First-principles data

Within r2SCAN meta-GGA, interstitial H in amorphous In-Si oxide (In:Si = 14:1) (charge -1, with H bonded to In at 1.86 Å, In at 1.90 Å, and 2.31 Å from the nearest O) (remark: a learned potential made the glass; this method's wavenumbers just missed their lab check) is found to have a maximum harmonic vibrational wavenumber of H of 1478 cm⁻¹ and a Bader atomic charge of H of -0.43 e.

hydrogen-occupied oxygen vacancy (one H) in a-In-Sn-Zn-O, metal atomic ratio In:Sn:Zn = 4:1:1 (defect charge +1, H lying 2.63 Å from the closest O and bound to In at 2.16 and 2.20 Å and to Sn at 2.21 Å) was studied in r2SCAN meta-GGA (remark: a learned potential made the glass; this method's wavenumbers just missed their lab check), where its maximum harmonic vibrational wavenumber of H equals 950 cm⁻¹ and its Bader atomic charge of H equals -0.52 e.